Relaxed structures from a DFT study of these cases:
- C on Si's site with added H near the interface of SiO2 on Si0.75Ge0.25(001) strained to Si
- C on Si's site near the interface of SiO2 on Si0.75Ge0.25(001) strained to Si

They can include metastable forms and reference structures, such as a clean host or a free molecule. Learned potentials proposed many of the starting structures, and made any amorphous part.

A periodic cell (CGe20H7O69Si112, net moment 1 μB), relaxed in r2SCAN:
209
Lattice="10.8886 0 0 0 10.8886 0 0.5327 0.1803 30.2467" pbc="T T T"
O 2.834 8.198 0.161
O 8.341 2.715 0.258
Si 4.429 4.112 0.639
Si 1.679 7.101 0.608
Si 3.955 9.319 0.64
Si 1.305 1.273 0.71
Si 7.266 1.567 0.769
Si 9.461 3.778 0.85
Si 7.479 7.375 0.771
Si 9.166 9.103 0.758
Si 2.838 5.413 1.85
Si 5.604 8.203 1.948
Si 2.846 0.038 1.982
Si 8.347 5.525 1.985
Si 0.118 8.201 1.981
Si 5.702 2.769 2.064
Si 8.311 10.851 2.099
Si 0.069 2.6 2.18
Si 4.236 1.402 3.337
Si 1.526 4.066 3.32
Si 4.228 6.774 3.264
Si 7.022 4.15 3.407
Si 9.726 6.806 3.397
Si 1.492 9.551 3.355
Si 6.874 9.552 3.414
Si 9.634 1.275 3.524
Si 2.898 2.761 4.72
Si 2.896 8.169 4.66
Si 8.318 8.195 4.724
Si 8.337 2.755 4.786
Ge 0.173 5.402 4.773
Ge 5.558 5.449 4.751
Ge 0.143 10.82 4.848
Ge 5.533 10.91 4.8
Ge 1.571 6.829 6.143
Si 4.178 9.496 6.147
Ge 1.538 1.394 6.156
Ge 6.958 1.412 6.185
Si 9.691 4.05 6.191
Si 4.218 4.08 6.164
Ge 6.964 6.846 6.154
Si 9.631 9.484 6.208
Si 8.335 5.437 7.516
Si 0.14 8.149 7.533
Si 5.56 8.194 7.546
Si 2.864 10.87 7.531
Si 0.149 2.711 7.579
Si 5.578 2.762 7.556
Si 2.909 5.445 7.562
Si 8.317 10.899 7.569
Si 4.207 1.379 8.861
Si 1.541 4.064 8.898
Si 6.985 4.099 8.896
Si 9.68 6.788 8.886
Si 1.5 9.507 8.888
Si 6.938 9.537 8.903
Si 9.661 1.369 8.966
Si 4.239 6.828 8.951
Si 8.319 8.159 10.219
Si 2.914 2.734 10.266
Si 8.332 2.801 10.316
Ge 5.648 5.448 10.326
Ge 11.034 5.397 10.274
Si 2.845 8.191 10.296
Ge 11.013 10.811 10.325
Ge 5.536 10.912 10.266
Ge 1.552 1.357 11.657
Ge 6.9 1.452 11.663
Si 4.258 4.072 11.678
Ge 1.495 6.792 11.714
Si 9.624 9.399 11.695
Si 4.179 9.555 11.673
Si 9.679 4.13 11.762
Ge 7.069 6.836 11.759
Si 8.248 10.862 12.903
Si 11.071 2.718 13.016
Si 2.959 5.44 13.044
Si 5.594 8.25 12.986
Si 2.838 10.863 13.108
Si 5.583 2.818 13.151
Si 10.829 7.921 13.152
Si 8.546 5.616 13.27
Si 9.612 1.299 14.196
C 9.751 6.798 14.342
Si 1.39 9.367 14.311
Si 6.955 9.577 14.343
Si 1.55 4.096 14.354
Si 4.307 6.894 14.373
Si 4.171 1.416 14.511
Si 7.037 4.196 14.515
H 7.307 6.981 14.784
Si 8.39 7.873 15.369
Ge 10.982 5.581 15.548
Si 10.824 10.691 15.519
Si 8.366 2.626 15.663
Si 2.839 8.165 15.698
Ge 5.584 10.898 15.833
Si 2.985 2.955 15.902
Ge 5.751 5.725 15.901
O 0.9 0.797 16.384
Si 10.056 3.741 16.805
Si 9.305 9.555 16.929
Si 1.758 6.576 17.023
Si 7.279 1.106 17.084
Si 4.158 4.558 17.074
Si 4.022 9.596 17.085
Si 0.709 2.058 17.383
O 2.26 2.56 17.377
Ge 7.026 7.159 17.506
O 8.258 10.707 17.467
O 2.891 5.512 17.561
H 3.111 10.539 17.794
H 9.62 4.141 18.152
O 4.965 3.899 18.337
O 9.861 8.81 18.272
O 6.811 1.949 18.409
O 1.05 7.168 18.363
Si 5.433 8.581 18.617
O 11 1.417 18.742
Si 6.291 3.338 19.078
O 7.51 4.416 19.137
Si 10.578 7.604 19.103
O 9.589 6.321 19.224
Si 7.995 5.961 19.393
O 5.961 9.885 19.486
O 4.819 7.535 19.742
Si 10.817 1.325 20.336
O 5.823 3.041 20.582
O 10.997 8.18 20.553
O 9.241 1.257 20.752
O 0.606 10.822 20.849
O 0.62 2.64 20.933
O 4.571 0.77 21.028
O 7.75 6.266 20.982
Si 5.607 10.423 20.98
O 3.224 2.99 21.22
Si 4.583 7.658 21.349
Si 4.668 2.332 21.455
Si 10.868 9.476 21.508
O 1.563 4.987 21.646
O 6.971 10.956 21.643
O 3.051 7.252 21.667
Si 1.757 3.368 21.804
O 4.925 9.186 21.782
O 9.285 9.732 21.772
Si 8.543 0.282 21.856
O 5.527 6.666 22.198
Si 7.016 6.086 22.417
Si 2.324 6.1 22.539
O 6.969 4.528 22.873
O 0.729 9.207 22.906
O 5.163 2.529 22.987
O 8.761 0.923 23.315
O 1.527 2.836 23.309
O 3.454 5.27 23.349
O 1.343 6.769 23.627
O 7.718 6.943 23.601
Si 6.173 3.48 23.828
H 1.975 3.255 24.051
Si 0.65 8.142 24.118
O 10.014 7.812 24.47
Si 8.083 1.196 24.749
O 7.177 2.534 24.665
O 5.316 4.348 24.894
Si 3.906 5.124 24.883
Si 8.598 7.23 24.93
O 7.181 10.79 25.167
O 1.374 8.745 25.414
O 2.729 4.218 25.546
O 4.046 6.576 25.561
O 8.788 5.829 25.738
O 9.297 1.456 25.783
O 7.938 8.349 25.91
O 5.422 8.838 25.976
H 2.863 10.655 26.13
Si 6.876 9.548 26.17
O 0.749 2.7 26.409
Si 2.135 9.485 26.633
Si 4.514 7.67 26.66
Si 10.144 2.254 26.897
Si 2.029 3.579 26.856
O 9.353 3.635 27.241
Si 8.98 5.218 27.226
O 3.197 8.404 27.256
O 3.121 2.637 27.58
O 5.294 4.168 27.653
O 1.058 9.978 27.74
O 6.933 10.181 27.667
O 1.629 4.803 27.823
O 5.356 6.85 27.788
O 5.379 1.457 27.969
O 7.592 5.416 28.022
O 10.184 6.053 27.952
O 10.338 1.213 28.131
Si 4.577 2.833 28.251
Si 6.015 5.468 28.329
Si 6.162 0.246 28.726
Si 0.587 5.551 28.801
Si 11.025 10.783 28.798
O 9.929 9.758 29.426
O 1.392 6.752 29.522
O 5.108 10.215 29.545
H 7.733 7.318 29.583
O 7.23 0.954 29.705
O 4.438 3.126 29.841
O 10.932 4.47 29.863
O 5.79 5.368 29.939
H 2.369 2.412 29.985
O 1 0.341 30.086

A periodic cell (CGe20H7O69Si112, net moment 1 μB), relaxed in r2SCAN:
209
Lattice="10.8886 0 0 0 10.8886 0 0.5327 0.1803 30.2467" pbc="T T T"
O 2.818 8.194 0.169
O 8.326 2.707 0.264
Si 4.415 4.109 0.633
Si 1.664 7.094 0.613
Si 3.942 9.315 0.642
Si 1.289 1.276 0.716
Si 7.25 1.558 0.773
Si 7.461 7.375 0.777
Si 9.151 9.102 0.761
Si 9.445 3.775 0.851
Si 2.823 5.407 1.856
Si 2.828 0.035 1.985
Si 8.327 5.522 1.989
Si 0.099 8.194 1.986
Si 5.585 8.199 1.957
Si 5.682 2.763 2.064
Si 8.291 10.845 2.11
Si 0.048 2.597 2.189
Si 4.214 1.4 3.344
Si 1.505 4.063 3.33
Si 4.207 6.771 3.273
Si 6.999 4.146 3.411
Si 9.701 6.803 3.406
Si 1.471 9.549 3.36
Si 6.853 9.547 3.427
Si 9.612 1.273 3.534
Si 2.875 2.756 4.733
Si 2.87 8.166 4.671
Si 8.292 8.188 4.741
Si 8.31 2.752 4.796
Ge 0.146 5.4 4.784
Ge 5.534 5.443 4.76
Ge 5.508 10.906 4.811
Ge 0.121 10.816 4.857
Ge 1.512 1.389 6.172
Ge 6.93 1.41 6.197
Si 9.661 4.047 6.204
Si 4.192 4.078 6.177
Ge 1.541 6.83 6.155
Ge 6.932 6.838 6.174
Si 4.149 9.494 6.162
Si 9.606 9.485 6.22
Si 8.3 5.426 7.54
Si 11.008 2.709 7.593
Si 5.549 2.757 7.572
Si 2.876 5.444 7.572
Si 5.524 8.188 7.564
Si 10.999 8.15 7.551
Si 2.836 10.866 7.554
Si 8.29 10.899 7.583
Si 4.179 1.378 8.885
Si 1.513 4.062 8.912
Si 6.95 4.083 8.927
Si 9.648 6.786 8.899
Si 1.468 9.507 8.917
Si 6.907 9.536 8.912
Si 9.631 1.371 8.985
Si 4.192 6.826 8.972
Si 8.285 8.158 10.23
Si 2.88 2.734 10.292
Ge 5.593 5.437 10.34
Ge 11.005 5.397 10.285
Si 2.801 8.185 10.334
Ge 5.513 10.912 10.285
Si 8.301 2.786 10.357
Ge 10.982 10.823 10.352
Ge 1.523 1.37 11.699
Ge 6.88 1.423 11.713
Si 4.208 4.069 11.716
Ge 7.017 6.83 11.748
Si 9.581 9.41 11.705
Si 4.149 9.561 11.689
Si 9.655 4.139 11.782
Ge 1.43 6.789 11.759
Si 5.555 8.236 12.987
Si 8.207 10.811 12.974
Si 11.024 2.73 13.07
Si 2.889 5.433 13.096
Si 2.815 10.863 13.139
Si 5.557 2.812 13.173
Si 10.738 7.934 13.18
Si 8.494 5.627 13.254
Si 9.596 1.266 14.237
Si 1.35 9.359 14.326
Si 1.552 4.045 14.421
C 9.584 6.848 14.354
Si 4.278 6.887 14.372
Si 6.943 9.449 14.413
Si 4.186 1.391 14.546
Si 7.035 4.191 14.507
Si 8.492 8.03 15.579
Si 10.904 10.753 15.585
Si 8.363 2.625 15.685
Si 2.834 8.184 15.695
Ge 10.719 5.79 15.835
Si 3.033 2.954 15.946
Ge 5.784 5.754 15.851
Ge 5.611 10.87 15.866
O 1.069 0.908 16.284
Si 10.081 3.684 16.84
H 9.817 6.593 16.881
Si 9.449 9.653 17.011
Si 7.309 1.099 17.123
Si 4.218 4.585 17.055
Si 1.812 6.605 17.063
Si 4.015 9.593 17.099
Si 0.798 2.065 17.388
Ge 7.085 7.169 17.417
O 2.33 2.615 17.45
O 8.326 10.754 17.536
O 2.964 5.546 17.55
H 3.112 10.516 17.845
H 9.676 4.062 18.21
O 5.036 3.953 18.318
O 6.828 1.96 18.433
O 1.129 7.161 18.434
O 9.982 8.889 18.365
Si 5.464 8.553 18.568
O 11.084 1.328 18.698
Si 6.344 3.373 19.075
O 7.576 4.436 19.115
Si 10.653 7.634 19.158
O 9.637 6.369 19.3
Si 8.044 5.987 19.371
O 6.001 9.868 19.421
O 4.906 7.503 19.719
Si 10.88 1.307 20.301
O 5.86 3.104 20.578
O 11.085 8.179 20.62
O 9.303 1.252 20.717
O 0.67 2.654 20.844
O 7.715 6.291 20.946
Si 5.651 10.431 20.907
O 0.674 10.833 20.873
O 4.638 0.799 20.951
O 3.262 2.996 21.196
Si 4.619 7.668 21.317
Si 4.712 2.35 21.423
Si 10.93 9.494 21.543
O 1.598 5.001 21.593
O 3.084 7.262 21.622
O 7.023 10.944 21.567
Si 1.786 3.382 21.748
O 4.943 9.211 21.714
Si 8.584 0.289 21.821
O 9.342 9.747 21.777
O 5.54 6.704 22.221
Si 7.027 6.105 22.403
Si 2.347 6.116 22.495
O 6.976 4.549 22.867
O 5.196 2.523 22.962
O 0.763 9.253 22.962
O 1.519 2.849 23.248
O 8.749 0.95 23.279
O 3.46 5.283 23.328
O 1.358 6.784 23.576
O 7.757 6.953 23.577
Si 6.183 3.49 23.813
H 1.956 3.262 24.001
Si 0.677 8.139 24.128
O 10.043 7.8 24.479
Si 8.086 1.205 24.723
O 7.186 2.549 24.659
O 5.307 4.344 24.876
Si 3.902 5.13 24.864
Si 8.615 7.234 24.921
O 7.187 10.798 25.148
O 1.403 8.692 25.445
O 2.719 4.229 25.527
O 4.046 6.577 25.555
O 8.777 5.833 25.736
O 9.308 1.453 25.753
O 7.954 8.362 25.89
O 5.435 8.831 25.957
H 2.853 10.645 26.138
Si 6.883 9.553 26.152
O 0.753 2.695 26.389
Si 4.53 7.666 26.652
Si 2.147 9.467 26.652
Si 2.029 3.58 26.838
Si 10.149 2.247 26.874
O 9.357 3.627 27.222
Si 8.981 5.21 27.218
O 3.229 8.406 27.275
O 3.124 2.636 27.557
O 5.303 4.157 27.647
O 6.928 10.183 27.654
O 1.625 4.788 27.823
O 5.377 6.841 27.772
O 1.061 9.955 27.754
O 10.186 6.044 27.942
O 5.37 1.448 27.973
O 7.601 5.398 28.032
O 10.34 1.199 28.105
Si 4.574 2.829 28.243
Si 6.022 5.457 28.326
Si 6.156 0.236 28.724
Si 0.582 5.538 28.799
Si 11.021 10.777 28.794
O 9.92 9.763 29.431
O 1.386 6.739 29.525
O 5.106 10.2 29.546
H 7.711 7.318 29.589
O 7.222 0.942 29.707
O 4.423 3.127 29.831
O 10.915 4.464 29.863
O 5.779 5.364 29.935
H 2.357 2.425 30.003
O 0.991 0.352 30.08

A periodic cell (CGe20H7O69Si112, net moment 1 μB), relaxed in r2SCAN:
209
Lattice="10.8886 0 0 0 10.8886 0 0.5327 0.1803 30.2467" pbc="T T T"
O 8.309 2.729 0.247
O 2.795 8.217 0.155
Si 4.385 4.126 0.63
Si 1.638 7.117 0.592
Si 3.924 9.335 0.625
Si 1.27 1.301 0.707
Si 9.129 9.125 0.746
Si 7.234 1.581 0.757
Si 9.425 3.801 0.831
Si 7.434 7.402 0.761
Si 2.792 5.43 1.843
Si 5.561 8.223 1.948
Si 2.813 0.061 1.968
Si 8.303 5.548 1.968
Si 0.075 8.22 1.969
Si 5.663 2.786 2.052
Si 8.271 10.87 2.096
Si 10.914 2.626 2.174
Si 4.192 1.428 3.332
Si 1.476 4.093 3.32
Si 4.178 6.796 3.26
Si 1.447 9.577 3.341
Si 6.976 4.176 3.396
Si 9.671 6.835 3.388
Si 6.826 9.578 3.412
Si 9.588 1.304 3.521
Si 2.849 2.786 4.72
Ge 5.508 5.47 4.746
Si 2.841 8.194 4.656
Si 8.263 8.22 4.727
Ge 5.482 0.047 4.798
Si 8.286 2.784 4.783
Ge 0.113 5.434 4.766
Ge 0.099 10.845 4.841
Ge 1.504 6.861 6.138
Si 4.117 9.527 6.145
Ge 1.486 1.42 6.159
Ge 6.901 1.445 6.181
Si 4.164 4.109 6.166
Si 9.631 4.088 6.19
Ge 6.899 6.872 6.16
Si 9.576 9.52 6.205
Si 8.267 5.463 7.528
Si 5.487 8.222 7.549
Si 10.967 8.184 7.536
Si 2.81 10.898 7.543
Si 8.261 0.05 7.568
Si 5.52 2.788 7.563
Si 10.983 2.751 7.571
Si 2.839 5.475 7.553
Si 4.154 1.408 8.88
Si 1.492 4.087 8.905
Si 6.915 4.125 8.915
Si 9.616 6.823 8.889
Si 1.432 9.542 8.9
Si 6.871 9.575 8.89
Si 9.599 1.43 8.96
Si 4.139 6.865 8.951
Si 8.243 8.202 10.209
Si 2.858 2.757 10.294
Si 8.275 2.839 10.349
Ge 10.978 5.426 10.265
Ge 5.529 5.469 10.307
Si 2.753 8.221 10.33
Ge 5.489 10.942 10.284
Ge 10.956 10.889 10.311
Si 9.532 9.509 11.645
Ge 1.49 1.397 11.699
Ge 6.854 1.475 11.703
Si 4.18 4.105 11.721
Ge 6.929 6.878 11.695
Si 4.104 9.599 11.683
Si 9.631 4.194 11.781
Ge 1.376 6.818 11.756
Si 5.496 8.269 12.986
Si 8.183 10.882 12.977
Si 11.006 2.763 13.063
Si 2.857 5.465 13.096
Si 10.661 8.047 13.092
Si 5.548 2.85 13.183
Si 8.392 5.701 13.181
Si 2.789 10.889 13.153
C 9.371 7.063 14.207
Si 9.607 1.301 14.258
Si 1.331 9.333 14.311
Si 1.563 4.034 14.44
Si 4.254 6.891 14.384
Si 6.853 9.546 14.389
Si 7.06 4.217 14.512
Si 4.181 1.425 14.563
H 10.04 6.455 14.862
Si 8.37 8.158 15.511
Si 10.918 10.744 15.562
Si 8.389 2.645 15.732
Si 2.769 8.117 15.726
Ge 5.787 5.75 15.841
Ge 5.562 10.904 15.9
Si 3.053 2.967 15.974
Ge 0.374 5.188 16.095
O 1.147 0.821 16.279
Si 9.453 9.658 16.974
Si 7.318 1.09 17.137
Si 10.096 3.449 17.123
Si 4.279 4.58 17.108
Si 3.969 9.567 17.089
Si 1.928 6.523 17.248
Ge 7.076 7.186 17.389
Si 0.884 1.883 17.475
O 2.368 2.558 17.465
O 8.345 10.751 17.537
O 3.191 5.622 17.783
H 3.08 10.464 17.88
O 5.111 3.845 18.293
O 10.013 8.85 18.293
O 6.924 1.921 18.493
H 9.702 3.759 18.51
O 1.205 7.201 18.536
Si 5.444 8.544 18.545
O 0.447 1.053 18.793
Si 6.413 3.339 19.092
O 7.604 4.448 19.091
O 9.667 6.354 19.184
Si 10.671 7.639 19.159
Si 8.071 5.998 19.332
O 5.984 9.865 19.389
O 4.898 7.502 19.708
Si 10.995 1.202 20.364
O 5.929 3.104 20.601
O 11.006 8.167 20.649
O 9.396 1.171 20.694
O 0.74 2.6 20.838
O 7.782 6.296 20.922
Si 5.678 10.42 20.887
O 4.686 0.802 20.964
O 0.749 10.774 21.061
O 3.325 2.998 21.194
Si 4.634 7.664 21.307
Si 4.772 2.351 21.437
O 7.072 10.915 21.511
O 1.64 4.972 21.59
O 3.104 7.253 21.646
Si 10.937 9.435 21.647
Si 1.842 3.354 21.744
O 4.971 9.204 21.703
Si 8.619 0.279 21.82
O 9.362 9.732 21.899
O 5.577 6.689 22.175
Si 7.067 6.108 22.373
Si 2.392 6.077 22.503
O 7.019 4.557 22.86
O 5.248 2.528 22.978
O 0.781 9.129 23.04
O 8.732 1.02 23.242
O 1.578 2.819 23.243
O 3.528 5.253 23.312
O 1.411 6.686 23.626
O 7.77 6.968 23.557
Si 6.228 3.511 23.823
H 2.005 3.24 23.996
Si 0.701 8.016 24.2
O 10.075 7.65 24.534
Si 8.107 1.227 24.71
O 7.221 2.58 24.692
O 5.355 4.366 24.887
Si 3.941 5.134 24.862
Si 8.596 7.202 24.929
O 7.212 10.812 25.124
O 2.753 4.239 25.523
O 4.064 6.59 25.54
O 1.399 8.573 25.528
O 9.348 1.441 25.724
O 8.659 5.799 25.755
O 7.981 8.382 25.867
O 5.461 8.837 25.926
Si 6.904 9.569 26.129
H 2.816 10.597 26.082
O 0.764 2.721 26.366
Si 4.568 7.672 26.637
Si 2.158 9.427 26.671
Si 2.04 3.597 26.827
Si 10.169 2.244 26.853
O 9.354 3.606 27.21
Si 8.958 5.183 27.223
O 3.284 8.414 27.294
O 3.12 2.643 27.553
O 5.298 4.166 27.649
O 6.93 10.201 27.631
O 5.435 6.845 27.739
O 1.633 4.803 27.814
O 1.096 9.941 27.785
O 10.183 6.037 27.889
O 5.364 1.458 27.964
O 10.373 1.196 28.079
O 7.615 5.35 28.102
Si 4.567 2.836 28.241
Si 6.027 5.456 28.334
Si 6.154 0.245 28.708
Si 0.572 5.554 28.772
Si 11.03 10.775 28.792
O 9.909 9.774 29.413
O 1.362 6.764 29.5
O 5.105 10.205 29.528
H 7.677 7.353 29.573
O 7.216 0.954 29.693
O 4.409 3.135 29.829
O 10.894 4.489 29.841
O 5.737 5.391 29.935
H 2.323 2.442 29.976
O 0.971 0.359 30.093

A periodic cell (CGe20H7O69Si112, charge +1), relaxed in r2SCAN:
209
Lattice="10.8886 0 0 0 10.8886 0 0.5327 0.1803 30.2467" pbc="T T T"
O 2.821 8.187 0.169
O 8.331 2.697 0.258
Si 4.412 4.106 0.625
Si 1.666 7.089 0.606
Si 3.945 9.309 0.632
Si 1.289 1.265 0.709
Si 9.149 9.093 0.747
Si 7.253 1.552 0.764
Si 9.451 3.765 0.838
Si 7.461 7.364 0.763
Si 2.821 5.4 1.849
Si 5.587 8.187 1.944
Si 2.83 0.025 1.976
Si 8.324 5.508 1.971
Si 0.097 8.188 1.976
Si 5.681 2.755 2.053
Si 8.292 10.834 2.099
Si 0.052 2.591 2.18
Si 4.215 1.389 3.33
Si 1.505 4.054 3.32
Si 4.207 6.762 3.261
Si 6.998 4.135 3.398
Si 9.698 6.787 3.386
Si 1.472 9.541 3.35
Si 6.853 9.533 3.412
Si 9.615 1.262 3.52
Si 2.87 2.739 4.717
Ge 5.529 5.428 4.745
Si 2.872 8.155 4.658
Si 8.288 8.165 4.718
Si 8.308 2.736 4.779
Ge 0.139 5.385 4.768
Ge 0.12 10.804 4.847
Ge 5.503 10.887 4.793
Ge 1.532 6.818 6.132
Ge 1.512 1.377 6.164
Ge 6.928 1.387 6.173
Si 9.658 4.029 6.189
Si 4.183 4.062 6.157
Ge 6.925 6.822 6.156
Si 4.147 9.482 6.153
Si 9.607 9.453 6.191
Si 5.533 2.727 7.54
Si 2.854 5.422 7.546
Si 8.297 5.411 7.516
Si 11.006 8.139 7.539
Si 2.83 10.849 7.546
Si 8.279 10.851 7.54
Si 11.001 2.692 7.584
Si 5.521 8.169 7.554
Si 9.635 1.295 8.934
Si 4.172 1.361 8.875
Si 1.498 4.055 8.908
Si 6.942 4.054 8.878
Si 4.152 6.82 8.939
Si 9.645 6.772 8.876
Si 1.47 9.49 8.919
Si 6.908 9.513 8.905
Si 8.316 8.154 10.221
Si 2.862 2.716 10.272
Si 8.255 2.673 10.254
Ge 5.534 5.378 10.262
Ge 10.998 5.414 10.284
Si 2.791 8.17 10.349
Ge 5.5 10.878 10.272
Ge 10.981 10.791 10.362
Si 9.663 3.987 11.639
Ge 6.925 6.857 11.65
Ge 1.515 1.362 11.697
Ge 6.86 1.384 11.704
Si 4.186 4.051 11.699
Si 4.152 9.548 11.707
Ge 1.414 6.794 11.798
Si 9.588 9.389 11.751
Si 8.022 5.13 12.799
Si 5.559 8.235 13.032
Si 8.211 10.814 12.985
Si 5.491 2.746 13.149
Si 11.028 2.719 13.075
Si 2.906 5.434 13.076
Si 2.836 10.888 13.144
Si 10.819 8.013 13.283
H 9.15 6.352 14.131
Si 9.594 1.275 14.247
Si 1.495 4.141 14.416
Si 4.266 6.882 14.386
Si 1.41 9.438 14.38
Si 6.977 9.459 14.443
Si 4.153 1.394 14.589
Si 6.913 4.095 14.552
C 9.828 7.047 14.695
Si 10.931 10.822 15.628
Si 8.394 2.658 15.699
Ge 11.024 5.662 15.724
Si 2.857 8.204 15.726
Si 8.549 8.157 15.72
Si 2.995 3.026 15.949
Ge 5.795 5.788 15.866
Ge 5.636 10.898 15.889
O 1.047 1.058 16.265
Si 10.05 3.803 16.893
Si 4.215 4.632 17.087
Si 1.825 6.651 17.123
Si 4.041 9.619 17.12
Si 9.49 9.777 17.116
Si 7.318 1.166 17.156
Si 0.77 2.164 17.426
Ge 7.107 7.199 17.444
O 2.3 2.727 17.467
O 3 5.619 17.611
O 8.359 10.867 17.617
H 3.119 10.549 17.833
H 9.585 4.135 18.247
O 5.024 3.991 18.34
O 6.813 2.023 18.446
O 10.017 8.989 18.449
O 1.137 7.259 18.46
Si 5.481 8.588 18.596
O 11.084 1.356 18.705
Si 6.328 3.424 19.111
O 7.557 4.49 19.141
O 9.641 6.434 19.227
Si 10.666 7.7 19.21
Si 8.057 6.029 19.395
O 6.02 9.901 19.439
O 4.932 7.523 19.727
Si 10.884 1.328 20.317
O 5.849 3.141 20.606
O 9.308 1.275 20.728
O 11.078 8.185 20.689
O 0.678 2.679 20.841
Si 5.662 10.457 20.932
O 0.676 10.848 20.879
O 4.648 0.823 20.967
O 7.777 6.326 20.973
O 3.26 3.009 21.227
Si 4.639 7.683 21.33
Si 4.712 2.371 21.456
O 1.604 5.026 21.595
O 3.105 7.275 21.619
Si 10.936 9.525 21.589
O 7.031 10.973 21.587
O 4.958 9.227 21.723
Si 8.591 0.323 21.845
Si 1.782 3.407 21.764
O 9.348 9.78 21.809
O 5.57 6.713 22.212
Si 7.056 6.122 22.422
Si 2.36 6.136 22.499
O 6.998 4.563 22.876
O 5.21 2.541 22.987
O 0.773 9.295 23.003
O 8.755 0.995 23.294
O 1.49 2.879 23.258
O 3.473 5.301 23.329
O 1.378 6.815 23.575
O 7.774 6.974 23.593
Si 6.2 3.513 23.833
H 1.932 3.276 24.017
Si 0.695 8.158 24.152
O 10.064 7.802 24.498
Si 8.088 1.223 24.742
O 7.193 2.572 24.688
O 5.322 4.379 24.883
Si 3.906 5.145 24.869
Si 8.633 7.246 24.939
O 7.189 10.809 25.145
O 2.727 4.229 25.519
O 1.423 8.695 25.471
O 4.032 6.589 25.567
O 8.78 5.84 25.748
O 9.308 1.45 25.776
O 7.974 8.379 25.901
O 5.449 8.829 25.947
Si 6.891 9.561 26.148
H 2.865 10.662 26.152
O 0.757 2.697 26.385
Si 4.541 7.675 26.657
Si 2.168 9.481 26.671
Si 2.033 3.582 26.829
Si 10.157 2.25 26.885
O 9.368 3.631 27.233
Si 8.984 5.211 27.226
O 3.254 8.427 27.296
O 3.125 2.639 27.552
O 5.303 4.159 27.649
O 6.928 10.187 27.651
O 1.628 4.793 27.813
O 5.39 6.845 27.772
O 1.08 9.963 27.775
O 5.369 1.451 27.973
O 7.605 5.39 28.043
O 10.184 6.049 27.954
O 10.357 1.209 28.121
Si 4.572 2.83 28.239
Si 6.024 5.458 28.325
Si 6.155 0.237 28.717
Si 0.586 5.536 28.794
Si 11.022 10.775 28.801
O 9.913 9.755 29.421
O 1.391 6.735 29.522
O 5.107 10.199 29.543
H 7.71 7.308 29.576
O 7.222 0.936 29.704
O 4.414 3.126 29.829
O 10.93 4.457 29.862
O 5.776 5.365 29.936
H 2.35 2.396 29.976
O 0.967 0.33 30.113
